Simulation summary

Task: estimate the r2SCAN+rVV10//rev-vdW-DF2 result for CH$_2$NH* → CHNH* + H* on Mo(110) (remark: the same calculation in rev-vdW-DF2 missed its lab check).
Answer: E$_a$ from the adsorbed reactant 0.37 eV and transition-state energy relative to the gas-phase reactant -2.55 eV

Q: What does r2SCAN+rVV10//rev-vdW-DF2 give for breakdown of Ru(CO)$_3$ already adsorbed on ruthenium (10$\bar{1}$5) into Ru(CO)$_2$* and CO* (remark: the same calculation in rev-vdW-DF2 missed its lab check)?
A: The E$_a$ from the adsorbed reactant is 0.05 eV.